Simulation summary

compound & space group & system & functional & remark & result \\
\hline
the reaction Mo((CH3)3CN)2(N(CH3)2)2* + H* → Mo((CH3)3CN)2(N(CH3)2)* + HN(CH3)2* on Mo(321) precovered with 7.8 H per nm² & - & 1.67 nm² cell & rev-vdW-DF2 & this method missed its lab check on clean surfaces' barriers; the barrier may be too low, as DFT didn't follow the whole path; DFT didn't follow the whole path & activation barrier from the separately adsorbed reactants 1.40 eV \\
reaction NiCp(NO)* → Ni(NO)* + (Cp)* on Ni/Si-terminated NiSi(111) precovered with 5.2 Cl per nm² & - & A = 1.16 nm² & rev-vdW-DF2 & the saddle has no imaginary mode on a rigid slab; the surface itself rearranges; the layer rearranges into a higher form than its reference, and a lower one may exist; the search may have missed a lower arrangement of the layer; a lower path may have been missed; DFT didn't follow the whole path & Ni-C distance in the transition state (breaking bond) 2.15 Å; net Bader charge on the adsorbate in the transition state -2.29 e; zero-point correction to the forward barrier -0.02 eV \\
a-InGaZnO (In:Ga:Zn = 2:1:3) & - & O atom (neighbours Zn at 2.04 Å (which has 4 O), In at 2.19 Å (5 O), In at 2.22 Å (5 O), Zn at 2.27 Å (4 O); 3.88 Å from the defect) at interstitial H (charge -1; as H on metal; nearest metals In at 1.9 Å, In at 2.0 Å, In at 3.0 Å, Zn at 3.5 Å and Zn at 3.6 Å) & LAK ΔSCF on r2SCAN geometries & not checked against measurements; a learned potential made the glass; usually not the lowest form at this charge; includes a lasting rearrangement of the glass; without the cell's charged background, about 0.2 eV higher per unit of positive charge & core-level O 1s binding-energy shift (relative to its element's mean in the defect-free film) 0.20 eV \\
Si & - & substitutional tellurium dopant complexed with a substitutional tellurium dopant, charge +1, spin 1/2, about C3v symmetry, nucleus: Te with 3 Si at 2.56 to 2.57 Å, part of the defect, 2.56 Å from the atom with the most spin & HSE & probably depends on the cell's size & net spin on the atom (in its Voronoi cell) 0.027 electrons; net s spin on the atom (in its PAW sphere) 0.025 electrons; net p spin on the atom (in its PAW sphere) -0.003 electrons; net d spin on the atom (in its PAW sphere) 0.005 electrons \\
H-decorated O vacancy near the interface of amorphous HfO$_2$ on amorphous InGaZnO$_4$ & - & depth in a-InGaZnO$_4$ = 0.8 Å, relative to interface 1 & r²SCAN & one site in one model; a nearby site is lower; a lower state of another sort isn't counted; includes a wider rearrangement of the stack; a lower structure may be missing; the passivant doesn't stay bonded at the defect; not checked against measurements & binding energy (positive if bound) relative to interstitial H 5.8 Å into the amorphous InGaZnO4 (Fermi level at the VBM of amorphous InGaZnO4) 0.15 eV; binding energy (positive if bound) relative to interstitial H 5.8 Å into the amorphous InGaZnO4 (Fermi level at mid-gap of amorphous InGaZnO4) 0.15 eV; binding energy (positive if bound) relative to interstitial H 5.8 Å into the amorphous InGaZnO4 (Fermi level at the CBM of amorphous InGaZnO4) 0.15 eV \\
wurtzite GaN & P63mc & Au on Ga's site, charge 0, spin 1, about Cs symmetry, nucleus: Ga with 4 N at 1.94 to 1.95 Å, 3.24 Å from the atom with the most spin, mean of 2 alike & PBEsol on HSE06 geometries & the ground state is unsure & quadrupole coupling eQVzz/h of ⁶⁹Ga 6.65 MHz; net spin on the atom (in its Voronoi cell) 0.002 electrons \\
elementary step CHCHCHCHC* → CHCHCHC* + CH* over Al/Cu-terminated η2-CuAl(001) with lattice axes ordered b < c < a & - & - & r2SCAN+rVV10//rev-vdW-DF2 & not checked against measurements & reaction energy (each species adsorbed separately) 0.34 eV \\
AlN & - & hafnium on the aluminum site complexed with yttrium on the aluminum site, charge +1, atom: Hf with 5 N at 2.02 to 2.77 Å, part of the defect & HSE06 ΔSCF on r2SCAN geometries & such values missed their lab check, which had only other elements; the frozen core may make Hf's shifts 10 to 20% too large & core-level Hf 4f binding-energy shift (relative to Hf on Al's site at charge +1) -0.21 eV \\
the reaction SiH3N(CH3)2* → N(CH3)2* + SiH3* on Si-terminated tetragonal MoSi2(112) precovered with 4.0 N(CH3)2 per nm² & - & 1.24 nm² cell & rev-vdW-DF2 & this method missed its lab check on clean surfaces' barriers; the surface itself rearranges; DFT didn't follow the whole path; it binds differently on the clean surface & energy of the transition state less that on the clean surface, both relative to the gas 2.16 eV \\
thermal ALD of Rh on Rh(100) from Rh(CH2CHCHCH2)Cp, then O3 & - & doses: 10 Pa for 2 s then 100 Pa for 10 s, with 5 s purges & a mean-field microkinetic model on RPBE//rev-vdW-DF2 (worse than guessing on published processes) & this model missed its lab check; the precursor already loosens a ligand as it lands; the model has no sink for the precursor's carbon, so any that stays limits growth; no sign that the precursor is stable; saturation is unsure, as dense layers rebuild the surface; near this end, the outcome rests on a by-product's vapour pressure, which is very unsure; near this end, etching may be this functional's error & highest temperature of the ALD window (scanned from 50 to 400 °C) 375 °C \\
amorphous ternary oxide containing indium and zinc in a mole ratio of 1 to 3 & - & In atom (bonded to 5 O; to 6 O without the defect; 2.37 Å from the defect) at an O vacancy holding one H (charge +1; as H on metal; the missing O was bonded to 2 In and 2 Zn; nearest metals Zn at 1.9 Å, Zn at 2.2 Å, In at 2.4 Å, In at 2.4 Å and Zn at 3.1 Å) & HSE06 on r2SCAN geometries & such values missed their lab check, which had only other elements; a learned potential made the glass & quadrupole coupling C_Q of ¹¹⁵In -327 MHz \\
antiparallel MgBr$_2$/SnSe$_2$ heterobilayer with AbC BaC stacking (MgBr$_2$ on top) & - & stacking sequence read from the bottom up, capital letters denote anions, lattice-matched by strain & DFT-LDA & not checked against measurements & valence band maximum relative to the vacuum above -5.950 eV; conduction band minimum relative to the vacuum above -5.286 eV \\
amorphous In-Ga oxide (In:Ga = 2:1) & - & Ga atom (bonded to 5 O; 3.87 Å from the defect) at two interstitial H from a split H2 (charge 0; as one H on metal and a hydroxyl; the metals nearest to either H are In at 1.7 Å, Ga at 2.5 Å, In at 2.7 Å, In at 2.8 Å and In at 3.0 Å) & r²SCAN & not checked against measurements; a learned potential made the glass; with the core hole its sign may differ & initial-state Ga 1s binding-energy shift (relative to its element's mean in the defect-free film) -0.04 eV; initial-state Ga 1s binding-energy shift (relative to the same atom without the defect) 0.08 eV \\
gaseous RhCp(cod) & - & name: (1,5-cyclooctadiene)(cyclopentadienyl)rhodium & G0W0@ωB97X-D3(BJ)//ωB97X-D3(BJ) & not checked against measurements & binding energy of occupied level 1 (counted from the highest, with levels of like energy grouped) 7.0 eV; binding energy of occupied level 2 (counted from the highest, with levels of like energy grouped) 7.7 eV; binding energy of occupied level 3 (counted from the highest, with levels of like energy grouped) 8.3 eV; binding energy of occupied level 4 (counted from the highest, with levels of like energy grouped) 8.6 eV; binding energy of occupied level 5 (counted from the highest, with levels of like energy grouped) 8.6 eV; binding energy of occupied level 6 (counted from the highest, with levels of like energy grouped) 9.4 eV \\
SnF$_4$(001) facet & - & reaction Sn(NH2)2* + 2 F* → Sn vacancy + SnF2(NH2)2(g) at a top Sn atom (originally bonded to 6 F), cell area 1.65 nm² & rev-vdW-DF2//r2SCAN+rVV10 & not checked against measurements & desorption energy of the etch product 4.20 eV \\
the reaction CHCHCCH* + O* → CHCCHC* + OH* on Ir(100) & - & - & rev-vdW-DF2 & - & C-H distance in the transition state (breaking bond) 1.38 Å; H-O distance in the transition state (forming bond) 1.23 Å; magnitude of the transition state's imaginary frequency (rigid slab) 1420 cm-1; net Bader charge on the adsorbate in the transition state -1.19 e; zero-point correction to the forward barrier -0.12 eV \\